Simulation summary

[HSE06 hybrid DFT] Pd3Cd (space group P63/mmc): density of states within about 0.2 eV of the Fermi level = 0.513 states/eV per atom
[DFT-LDA] C18H10S4 (space group P-1), at 4 GPa: computed smallest direct gap = 0.681 eV
[DFT (PBEsol)] KBaP (space group F-43m): shear modulus (Hill average) = 12.41 GPa, Young's modulus (Hill average) = 32.22 GPa, elastic constant C11 = 50.42 GPa, elastic constant C12 = 14.64 GPa, elastic constant C44 = 9.68 GPa
[SevenNet-l3i5 (machine-learned potential)] Al2Ga2S5Se (space group C2), -0.75% biaxial strain in the (001) plane: energy relative to the unstrained cell = 1.223 meV/atom, mean in-plane stress, positive in tension = -1.408 GPa
[HSE06 hybrid DFT] ordered Ba0.8Ca0.2Te (space group R-3m), biaxially strained by +1.5% in the (0001) plane: computed band gap = 2.20 eV
[r²SCAN+rVV10] C2H8ClNOPb (space group P-1): volume = 12.4 Å³ per atom
[SevenNet-l3i5+D3(BJ) (machine-learned potential)] Ba4Ga6O12S (space group I-43m): volume = 20.2 Å³ per atom
[r2SCAN meta-GGA] CrNb6 (space group C2/m), biaxially strained by +2% in the (010) plane: volume = 17.3 Å³ per atom
[HSE06 hybrid DFT] CoIrOs4Si2 (space group P-4m2): computed band gap = 0.00 eV
[PET-OMAD-S (machine-learned potential)] AlKSSe (space group C2): volume = 27.7 Å³ per atom
[r2SCAN meta-GGA] CoRhZr2 (space group R-3m): density = 8.314 g/cm³, mean distance to the nearest neighbour = 2.814 Å, lattice constant a = 4.597 Å, lattice constant c = 11.27 Å, mean distance from the Rh site to its 8 nearest neighbours = 2.816 Å
[mBEEF] Fe3Ni5 (space group P4/mmm), at 9 GPa: density of states within about 0.2 eV of the Fermi level = 0.568 states/eV per atom, spin polarisation near the Fermi level = -53.97 %, largest spin moment on one atom = 2.858 μB
[PBEsol+DMFT] CrMnV4 (space group P4/mmm): largest lasting moment of a d shell in the paramagnet = 0.197 μB, largest instantaneous moment of a d shell = 1.931 μB, mass enhancement of the quasiparticles = 1.256
[SOGGA] As2O6Ra (space group P-31m), +1.6% uniaxial deformation along [1-100]: computed smallest direct gap = 3.482 eV
[DFT (PBEsol)] FeIr4Si2 (space group R-3m): density = 15.19 g/cm³, mean distance to the nearest neighbour = 2.446 Å, lattice constant a = 4.065 Å, mean distance from the Ir site to its first shell of neighbours = 2.631 Å
[PET-MAD-S 1.6 (machine-learned potential)] Au2ScSn2Y (space group P3m1): shear modulus (Hill average) = 41.88 GPa, Young's modulus (Hill average) = 107.4 GPa, elastic constant C11 = 155.4 GPa, elastic constant C12 = 87.95 GPa, elastic constant C13 = 39.98 GPa, elastic constant C33 = 116.7 GPa
[rVV10] C10H5Cl2NO2 (space group P-1), at 1 GPa (remark: doubtful: two programs disagree under rVV10): hole mass (harmonic mean over directions) = 4.398 m_e
[DFT-LDA] BCuS2 (space group P21), uniaxially strained by +1.5% along [001], zero transverse strain: hole mass (harmonic mean over directions) = 1.692 m_e
[rMS-RPBEl] InMnRh2 (space group P4/mmm), biaxially strained by +2% in the (001) plane: density of states within about 0.2 eV of the Fermi level = 0.528 states/eV per atom, mean Fermi velocity = 3.463 10⁵ m/s, spin polarisation near the Fermi level = 52.26 %, largest spin moment on one atom = 3.958 μB
[r2SCAN meta-GGA] NiZn3 (space group I4/mmm), on the lattice of NiAu3: mean distance to the nearest neighbour = 2.810 Å, mean distance from the Zn site to its 12 nearest neighbours = 2.818 Å
[PET-OMat-S (machine-learned potential)] CdHg3Se2Te2 (space group R3m): formation energy = -0.26 eV per atom
[SevenNet-l3i5 (machine-learned potential)] AuOTeY (space group Cmme) (remark: without LO-TO splitting): highest zone-center phonon = 432 cm⁻¹
[vdW-DF3-opt1] BiGaHf2Pt2 (space group P-4m2): elastic Debye temperature = 245.0 K
[vdW-DF-cx] Br6CoSn (space group R-3): computed band gap = 0.00 eV
[MACE-MPA-0 (machine-learned potential)] CoCu2I4 (space group Fmm2), biaxially strained by +1.5% in the (001) plane: energy relative to the unstrained cell = 0.931 meV/atom, mean in-plane stress, positive in tension = 0.312 GPa
[HISS] C4O2S4 (space group P21/c), at 0.5 GPa: electron effective mass = 1.89 electron masses
[r²SCAN+D3(BJ)] antimony pentachloride (space group P21/c), at 2 GPa: longest distance from Cl to its first shell of neighbours = 2.597 Å, change in volume = -11.08 %
[DFT (PBEsol)] Au9CrSc2 (space group P4/mmm): computed band gap = 0.00 eV
[PET-OMat-S (machine-learned potential)] Mo3InC2 (space group P63/mmc): lowest optical phonon at the zone centre (negative if imaginary) = 43.26 cm⁻¹
[DFT (PBEsol)] ordered InAs0.25Sb0.75 (space group Pc): energy relative to the I-42m order = 1.866 meV/atom
[r2SCAN meta-GGA] AgMnS4Ti (space group Imma), biaxially strained by +1.5% in the (001) plane: volume = 19.7 Å³ per atom
[sX-LDA] LiNaS4Sc2 (space group P3m1), at 8 GPa: computed band gap = 1.92 eV